a-InGaO (In:Ga = 1:1), hydroxyl's O at interstitial H (charge -1; with two electrons trapped on metals) / LAK ΔSCF on r2SCAN geometries (remark: a learned potential made the glass; some sites may ionize in a larger cell; some sites aren't minima in HSE06; most sites include a lasting rearrangement of the glass; most sites are probably less stable than at charge +1) / 1-sigma scatter of the oxygen 1s core-electron binding energy shift (ΔCEBE) across 32 sites 0.54 eV
amorphous In-Ga-Zn oxide (In:Ga:Zn = 5:1:3), O atom (of those within 4 Å) whose 1s level changes most at an O vacancy (charge +2) / LAK ΔSCF on r2SCAN geometries (remark: not checked against measurements; a learned potential made the glass; some sites aren't minima in HSE06; some sites include a lasting rearrangement of the glass) / 1-sigma scatter of the oxygen 1s core-electron binding energy shift (ΔCEBE) across 27 sites 0.41 eV
amorphous Ga-Zn oxide (Ga:Zn = 1:5), hydroxyl's O at interstitial H (charge -1; with two electrons trapped on metals) / HSE06 ΔSCF on r2SCAN geometries (remark: a learned potential made the glass; some sites may ionize in a larger cell; most sites include a lasting rearrangement of the glass; most sites are probably less stable than at charge +1) / 1-sigma scatter of the oxygen 1s core-electron binding energy shift (ΔCEBE) across 30 sites 0.45 eV
In-Ga-Zn oxide (amorphous, 5:1:6 metal atomic ratio), O atom (of those within 4 Å) whose 1s level changes most at an O vacancy (charge +2) / LAK ΔSCF on r2SCAN geometries (remark: not checked against measurements; a learned potential made the glass; some sites aren't minima in HSE06; some sites include a lasting rearrangement of the glass) / 1-sigma scatter of the oxygen 1s core-electron binding energy shift (ΔCEBE) across 28 sites 0.46 eV
In-Ga-Zn oxide (amorphous, 1:4:1 metal atomic ratio), O atom (of those within 4 Å) whose 1s level changes most at an O vacancy (charge +2) / HSE06 ΔSCF on r2SCAN geometries (remark: not checked against measurements; a learned potential made the glass; most sites include a lasting rearrangement of the glass) / 1-sigma scatter of the oxygen 1s core-electron binding energy shift (ΔCEBE) across 34 sites 0.52 eV
a-GaZnO (Ga:Zn = 1:1), O atom (of those within 4 Å) whose 1s level changes most at interstitial H (charge -1) / HSE06 ΔSCF on r2SCAN geometries (remark: not checked against measurements; a learned potential made the glass; some sites aren't minima in HSE06; some sites include a lasting rearrangement of the glass; most sites probably have a lower form) / 1-sigma scatter of the oxygen 1s core-electron binding energy shift (ΔCEBE) across 34 sites 0.45 eV